| Compound | System | Theory | Remark | log10 of the forward rate per vacant site (s⁻¹) from the gas at a reactant partial pressure of 1 Torr and 25 °C | log10 of the forward rate per vacant site (s⁻¹) from the gas at a reactant partial pressure of 1 Torr and 250 °C | log10 of the forward rate per vacant site (s⁻¹) from the gas at a reactant partial pressure of 1 Torr and 600 °C | Base-10 logarithm of the first-order rate constant in s⁻¹ for reaction of the adsorbed reactant at 25 °C | Base-10 logarithm of the first-order rate constant in s⁻¹ for reaction of the adsorbed reactant at 250 °C | Base-10 logarithm of the first-order rate constant in s⁻¹ for reaction of the adsorbed reactant at 600 °C |
|---|---|---|---|---|---|---|---|---|---|
| H-terminated Si(100)-(2×1) (one H per dimer atom) | etch step (*Si)2(*SiH)CH + HCl(g) → (*Si)2CH2 + *SiHCl (HCl breaking the C-Si dimer bond; C in place of the reacting Si atom), lateral cell size: 1.18 nm² | transition-state theory on HSE06-D3(BJ)//r²SCAN+rVV10 with a ωB97M-V cluster correction | r2SCAN+rVV10 missed its lab check on barriers | -24.4 | -12.6 | -6.1 | -19.3 | -5.8 | 1.4 |